First-principles data

bare Ru(0001), reaction [C2H3O2]* + Ti(NMe2)4 → NMe2* + [C2H3O2]Ti(NMe2)3* (Ti(NMe2)4 = tetrakis(dimethylamido)titanium) at a full inhibitor layer of acetic acid (bound by AcOH → C2H3O2* + ½ H2; 7.6 per nm²), less one molecule per cell,, 1.57 nm² cell
functional: optB88-vdW//r2SCAN+rVV10
remark: not checked against measurements; a chelated product may be lower; a product has no bond to the surface, and might desorb
reaction energy with the products still adsorbed, referenced to the separated reactants: 0.27 eV

GaAs, Bi_Ga defect
functional: DD-RSH-CAM
remark: unreliable, as a larger cell changes the relaxation energy greatly
average phonon energy for hole capture in charge state 0: 19 meV

am-InGaZnO₄, O atom (bonded to 1 In, 1 Ga and 1 Zn; 2.82 Å from the defect) at an O vacancy (charge 0; the missing O was bonded to 2 In and 1 Zn; nearest metals In at 1.8 Å, In at 1.8 Å, Zn at 2.9 Å, Zn at 3.4 Å and Ga at 3.6 Å)
functional: r2SCAN meta-GGA
remark: such values missed their lab check; a learned potential made the glass
C_Q(¹⁷O): 3.97 MHz
quadrupole asymmetry parameter η: 0.75

HfSiO₄ [I4₁/amd], Hᵢ defect, net spin 0 μB at charge +1 and 1 μB at charge 0
functional: HSE06 + one-dimensional multiphonon theory
remark: one charge is never the lowest (negative U); the carrier changes its orbital on the way; one vibration describes it poorly; such values missed their lab check badly, and real capture can be far faster
direct nonradiative multiphonon hole capture cross section at T = 300 K, initial charge state 0: 1.1e-19 cm²
direct nonradiative multiphonon hole capture cross section at T = 150 K, initial charge state 0: 4.2e-20 cm²
direct nonradiative multiphonon hole capture cross section at T = 450 K, initial charge state 0: 3.8e-19 cm²
direct multiphonon rate coefficient for hole capture at T = 300 K into the defect with initial charge q = 0: 6.7e-13 cm³/s
Ea of the hole-capture cross-section σp(T) around 300 K (initial charge state q = 0): 0.06 eV

single Na impurity atom in glassy SiO₂ with 1 OH group to 6 Si, Fermi level at mid-gap
functional: r2SCAN+rVV10 on r2SCAN geometries
remark: not checked against measurements; the glass is a bond-switching model
lowest-energy charge state: 1 e

CH₃O on CO/Rh(111) at a precoverage of 9.9 CO/nm², 1.01 nm² cell
functional: RPBE//rev-vdW-DF2
remark: the same calculation in rev-vdW-DF2 missed its lab check on clean surfaces
formation energy referenced to gas-phase CH₄, H₂O and H₂: 2.49 eV
E_ads − E_ads(clean surface), positive if weaker: 0.81 eV

an adlayer of Al(CH3) on Al/Sc-terminated Al3Sc(111), 1.16 nm² cell
functional: r2SCAN+rVV10//rev-vdW-DF2
remark: not checked against measurements
E_f per adsorbate at 0.9 nm⁻² (average, referenced to Al(s), CH₄(g) and H₂(g)): 0.03 eV
E_f per adsorbate at 3.4 nm⁻² (average, referenced to Al(s), CH₄(g) and H₂(g)): 0.07 eV
E_f per adsorbate at 5.2 nm⁻² (average, referenced to Al(s), CH₄(g) and H₂(g)): 0.16 eV
E_f per adsorbate at 6.9 nm⁻² (average, referenced to Al(s), CH₄(g) and H₂(g)): 0.14 eV
E_f per adsorbate at 8.6 nm⁻² (average, referenced to Al(s), CH₄(g) and H₂(g)): 0.26 eV
E_f per adsorbate at 10.3 nm⁻² (average, referenced to Al(s), CH₄(g) and H₂(g)): 0.38 eV

CoSi₂ [Fm3̄m], unsupported 3.07-nm-thick nanosheet with (111) faces, made, 30 atomic layers, both faces Si-terminated and cut 0.77 Å above the next Co layer, with 8.2 F atoms/nm² adsorbed in an ordered layer on the top face, 300 K, current along [10-1]
functional: RPBE on rescaled r2SCAN geometries
remark: not checked against measurements
width-normalized ballistic conductance: 27.3 G₀/nm
ballistic conductance per unit cross-sectional area: 0.680 ×10¹⁵ S/m²
Sharvin conductance per unit area relative to the bulk value: 0.868
CRTA conductivity divided by the bulk value at identical τ: 0.707
ballistic conductance relative to the clean film along the same crystal direction: 0.927

elementary step CH₄* + * → CH₃* + H* on tetragonal MoSi₂(112) with Si termination
functional: RPBE//rev-vdW-DF2
remark: not checked against measurements
reaction energy relative to isolated adsorbed species, without coadsorbate interactions: -0.65 eV

alpha-quartz SiO₂, P_O defect, charge +1, spin 1, about C1 symmetry
functional: HSE06 hybrid DFT
remark: such values missed their lab check; the ground state is unsure; not corrected for spin contamination
spin-spin contribution to the zero-field splitting D: 9853 MHz
unsigned ZFS E value (electron spin dipolar term only): 227 MHz

monoclinic HfO2 [P21/c], W on Hf's site, charge -2, spin 1, about C1 symmetry, nucleus: Hf with 7 O at 2.04 to 2.25 Å, 3.45 Å from the atom with the most spin
functional: HSE06 hybrid DFT
remark: this charge is never the stable one
site spin magnetisation (Voronoi-cell integration): 0.009 electrons
local s-channel spin population (PAW-sphere projection): 0.001 electrons
d-projected spin magnetization within the atom's PAW sphere: 0.008 electrons

wurtzite GaN with Y on 8.33% of the cation sites, (0001) film at 0% biaxial strain, one quasi-random Ga44Y4N48 cell, lowest unconstrained path found for polarization reversal in 48 formula units
functional: r2SCAN+rVV10
remark: not checked against measurements
polarisation switching barrier: 101.9 meV per formula unit

zinc-blende AlP [F-43m], interstitial Ta
functional: DD-RSH-CAM
remark: a lower state may be missing; spin-orbit coupling matters here, and is left out; less sure for a partly filled d or f shell; a charge may not be stable; this method missed its lab check
(3+/2+) level relative to the valence band maximum: 0.04 eV
(3+/2+) level's depth below the conduction band minimum: 2.45 eV
(0/1-) level relative to the valence band maximum: 2.44 eV
(0/1-) level's depth below the conduction band minimum: 0.05 eV

H_i near the a-Al₂O₃/bixbyite In₂O₃(001) interface, 4.9 Å into the amorphous Al2O3 from interface 2, bonded to 1 O at charge +1, bonded to 2 Al at charge -1
functional: HISS
remark: one site in one model; the same calculation in HSE06 missed its lab check
effective U for charge state 0: -3.12 eV

gaseous MoH4⁻, quartet, anion of: molybdenum tetrahydride
functional: ωB97M-V//ωB97X-D3(BJ)
electronic energy of the S = 1/2 state relative to the S = 3/2 state: 0.31 eV

Al₀.₂₅Ga₀.₇₅N with SiO₂ films on its polar faces, O atom (bonded to 2 Si at 1.65 Å with an angle of 141°; 6.2 Å into the amorphous SiO2 from the interface at the metal face (0001) of Al0.25Ga0.75N) in a stack
functional: PBEsol ΔSCF on HSE06 geometries
remark: atoms' shifts narrowly missed their lab check; one small model of the interface
ΔBE(O 1s) vs. the amorphous SiO₂ interior mean: 0.17 eV
initial-state ΔBE(O 1s) vs. mean line in the a-SiO₂ interior: 0.25 eV
final-state contribution to the O 1s core-level shift relative to the mean line inside the amorphous SiO₂: -0.08 eV

o-phase Hf₀.₅Zr₀.₅O₂(100) on an amorphous SiO₂ layer, Hf atom (bonded to 7 O at 2.04 to 2.28 Å; 2.5 Å from the defect's centre; 1.4 Å into the orthorhombic Hf0.5Zr0.5O2 from the interface) at an O vacancy (charge 0; 0.7 Å into the amorphous SiO2 from the interface) in a stack
functional: HSE06 ΔSCF
remark: atoms' shifts narrowly missed their lab check; one small model of the interface; the alloy is an ordered stand-in; atoms move off their sites; the frozen core made Hf's shifts 21% too large in test molecules
ΔEB(Hf 4f) relative to the same atom in the defect-free system: -0.20 eV

gaseous Sc(NH2)3, name: triamidoscandium
functional: ωB97M-V//ωB97X-D3(BJ)
remark: not checked against measurements
vertical ionization energy: 9.04 eV
adiabatic ionization energy: 8.39 eV

Si, Clᵢ–C_Si center, charge -1, Cs but nearly C3v symmetry, local vibrational mode: the 2nd highest of 3
functional: r2SCAN meta-GGA
mode kinetic energy fraction on the defect C: 0.80
mode KE fraction on one Si at 1.90 Å from defect C (max. of 3 values): 0.13
squared amplitude of the normalized mass-weighted eigenvector on a Si atom 1.90 Å from the defect C, 2nd largest of 3 such values: 0.04
3rd highest kinetic energy distribution (KED) fraction among the 3 silicon atoms 1.90 Å from the defect's carbon: 0.03
vibration angle of the defect's C atom from a ⟨111⟩ direction: 20 °

β-Ga₂O₃, Ti_Ga defect, on the 4i site with 6 O neighbours at a mean 2.00 Å
functional: HSE06 hybrid DFT
shortest Ti–O bond length, q = +1: 1.86 Å
off-centre displacement of the Ti atom at charge +1: 0.07 Å
shortest Ti–O bond length, q = 0: 1.96 Å
off-centre displacement of the Ti atom at charge 0: 0.02 Å

WO₃ [P2₁/c], Ru_W defect
functional: r2SCAN with HSE06 band edges
remark: less sure for a partly filled d or f shell; the host's gap is unsure
(0/1-) level relative to the valence band maximum: 1.56 eV
(0/1-) level's depth below the conduction band minimum: 1.54 eV
(1-/2-) level relative to the valence band maximum: 2.16 eV
(1-/2-) level's depth below the conduction band minimum: 0.95 eV

amorphous InGaO_x (In/Ga = 1/2), O atom (bonded to 2 In and 1 Ga; 2.55 Å from the defect) at interstitial H (charge -1; as H on metal; nearest metals Ga at 1.5 Å, Ga at 2.1 Å, In at 2.8 Å, Ga at 2.8 Å and In at 2.9 Å)
functional: LAK on r2SCAN geometries
remark: such values missed their lab check; a learned potential made the glass; usually not the lowest form at this charge
C_Q(¹⁷O): 4.99 MHz

intermediate in the aqueous cleavage of the Si-C bond of SiF3-CH3 (a cluster model of a low-k organosilicate) by HF, 3 further explicit waters, etchant at 1 mol/L, associative path; at this point: adduct
functional: B3LYP-D4/C-PCM
Si–C distance to the leaving group: 1.856 Å

gaseous GaCl3(AsH3)
functional: PBE0-D3(BJ)
dipole moment: 5.40 D
HOMO level: -8.75 eV
calculated ΔE_HOMO-LUMO: 7.22 eV
ZPE: 74.0 kJ/mol
standard entropy S° at 298 K: 412 J/(mol K)
harmonic wavenumber of the strongest infrared band: 429 cm^-1